{"compound": "Pd4S", "space_group": "P-421c", "method": "isotropic Eliashberg theory in r2SCAN", "isotropic Eliashberg T_c (r2SCAN, SOC-corrected where applicable) [K]": 0.1}
{"compound": "Pd2Si", "space_group": "I4/mmm", "method": "isotropic Eliashberg theory in r2SCAN", "isotropic Eliashberg T_c (r2SCAN, SOC-corrected where applicable) [K]": 0.0}
{"compound": "Sc4AsS3", "space_group": "I4/mmm", "method": "isotropic Eliashberg theory in r2SCAN", "isotropic Eliashberg T_c (r2SCAN, SOC-corrected where applicable) [K]": 1.6}
{"compound": "Ti3PdC2", "space_group": "P63/mmc", "method": "isotropic Eliashberg theory in r2SCAN", "isotropic Eliashberg T_c (r2SCAN, SOC-corrected where applicable) [K]": 2.5}